Computed values

Mn2PdTi3 (space group P4/mmm) by AM05 => theoretical band gap 0.0 eV
Hf3SSe2Te3 (space group P3m1) by r2SCAN+rVV10 => theoretical band gap 0.0 eV